Simulation summary

The reaction Si-CH3 + HCl → Si-Cl + CH4 of one molecule with one Si-CH3 bond in a-SiCN:H (39 at.% H, Si36N22C28H54) (at one 1.87 Å bond picked for a low transition state and for a low product, with the attacked Si bonded to 2 N and 2 C, and the leaving C to 3 H and 1 Si at angles of 110°, 111° and 113° to the bond) was studied in rev-vdW-DF2 on r²SCAN+rVV10 geometries (remark: not checked against measurements; the glass is a bond-switching model), where its insertion energy of the intact molecule from the gas phase to a site beside the bond in the empty glass equals 0.08 eV.
The reaction Si-CH3 + H2 → Si-H + CH4 of one molecule with one Si-CH3 bond in Si27C18O45H54 supercell representing low-k OSG (SiCOH) with 2 terminal methyls per 3 Si (scission of a representative 1.83 Å bond, with 3 O and 1 C around the attacked silicon and 3 H and 1 Si around the leaving carbon, whose other bonds lie 109°, 110° and 113° from it) was studied in r²SCAN on r²SCAN+rVV10 geometries (remark: not checked against measurements; the glass is a bond-switching model), where its insertion energy of the intact molecule from the gas phase to a site beside the bond in the empty glass equals -0.03 eV.
Within PBE0-D3(BJ) on r²SCAN+rVV10 geometries, the reaction Si-Si + H2O → Si-OH + H-Si of one molecule with one Si-Si bond in a-SiC:H (42 at.% H, Si40C44H60) (for cleavage of one typical 2.31 Å bond between the Si under attack (bound to 1 H, 2 C, 1 Si) and the departing Si (bound to 2 C, 2 Si, at 103°, 113° and 114° to that bond)) (remark: not checked against measurements; the glass is a bond-switching model) is found to have an insertion energy of the intact molecule from the gas phase to a site beside the bond in the empty glass of -0.23 eV.
Within PBE0-D3(BJ) on r²SCAN+rVV10 geometries, the reaction P-O + NH3 → P-NH2 + H-O of one molecule with one P-O bond in BPSG with an atomic ratio B:P:Si = 3:2:14 (modeled as Si28B6P4O75) (at a representative 1.57 Å P–O bond, attacked P coordinated by 4 O, leaving O by 1 P and 1 Si, P–O–Si angle 138°) (remark: not checked against measurements; the glass is a bond-switching model; other bonds change too) is found to have an insertion energy of the intact molecule from the gas phase to a site beside the bond in the empty glass of -0.47 eV.